Computed values

compound	symmetry	system	observed	functional	remark	result
freestanding HfO2 membrane with (001) faces and 6 cation layers, derived from the tetragonal P42/nmc polymorph	-	indices w.r.t. 3.6×3.6×5.2 Å cell, 2×1 in-plane repeat, clean	-	r2SCAN+rVV10	not checked against measurements; it may have no barrier to the lower form; only metastable	layer-averaged cation Bader charge (cation layer 1 from the surface, mean of top and bottom) 2.58 e; layer-averaged cation Bader charge (cation layer 2 from the surface, mean of top and bottom) 2.65 e; layer-averaged cation Bader charge (cation layer 3 from the surface, mean of top and bottom) 2.66 e
amorphous In-Ga-Zn oxide (In:Ga:Zn = 2:1:2)	-	O atom (bonded to 3 In and 1 Ga; 2.70 Å from the defect) at an O vacancy (charge +2; the missing O was bonded to 3 In and 1 Zn; nearest metals In at 2.1 Å, Zn at 2.1 Å, In at 2.3 Å, In at 2.7 Å and In at 3.3 Å)	-	r2SCAN	such values missed their lab check; a learned potential made the glass	¹⁷O quadrupole coupling C_Q (eQV_zz/h) 2.57 MHz; asymmetry η_Q of the quadrupole coupling tensor 0.62
bare Mo(110)	-	reaction Mo(NMe2)4 → C8H23MoN4* + H* (by C-H scission; Mo(NMe2)4 = tetrakis(dimethylamido)molybdenum) at a full inhibitor layer of acetic acid (bound by AcOH → C2H3O* + O* + ½ H2; 3.9 per nm²), 1.54 nm² cell, gas at 10 Pa	-	transition-state theory on optB88-vdW//r2SCAN+rVV10	not checked against measurements; a product has no bond to the surface, and might desorb; an unconfirmed saddle; with estimated vibrations	log10(k_rev/s⁻¹) at 250 °C 6.0
La3Ni4Si4	Immm	r2SCAN structure, axes a < b < c	-	HSE06 + Boltzmann transport with a constant relaxation time	the same calculation in r2SCAN missed its lab check on Hall coefficients for a constant mean free path; a component's sign depends on the scattering that is assumed	295 K ordinary Hall coeff. (low field, B along a, − for electrons, + for holes) 2.60 ×10⁻¹⁰ m³/C; ordinary Hall coefficient R_0 at 295 K in a weak field parallel to b (negative for electron-like carriers) 4.80 ×10⁻¹⁰ m³/C; low-field ordinary Hall coefficient R_H at 295 K for B ∥ c -1.18 ×10⁻¹⁰ m³/C; ordinary ⟨R_H⟩ (295 K, B → 0, orientation average) 2.08 ×10⁻¹⁰ m³/C
Σ19 (532)[-111] symmetric tilt grain boundary in CsCl-type IrAl	-	-	-	r2SCAN + Landauer transport	this method missed its lab check on pure metals' clean boundaries; may not be converged	specific resistance 6.48 fΩ m²; average probability of electron reflection 66.8 %; Landauer conductance per unit area 0.1032 ×10¹⁵ S/m²
zinc-blende Ge0.5Si0.5	-	Hf atom occupying a Si lattice site, ordered approximant, 1×10²⁶ neutral defects/m³	-	r2SCAN + T-matrix and Boltzmann transport	this method missed its lab check; the real, disordered material conducts heat much less well	κ_L reduction at 300 K 76 %; extra thermal resistivity at T = 300 K 25 m K/kW
4H-SiC	-	complex of a C vacancy and H in an interstitial position, 4H polytype, charge 0, spin 1/2, on the quasi-cubic site of C, about Cs symmetry, nucleus: Si with 4 C at 1.87 to 1.90 Å, 3.02 Å from the atom with the most spin, mean of 2 alike	-	r2SCAN on HSE06 geometries	the isotropic part lacks core polarization	isotropic HFCC of ²⁹Si -16.7 MHz; ²⁹Si dipolar hyperfine coupling T (A∥ = a_iso + 2T) -1.64 MHz
PtCaAs	I41md	-	a = 4.183, c = 43.711 Å	r2SCAN	-	lattice parameter along the a axis 4.194 angstrom; cell length c 43.898 angstrom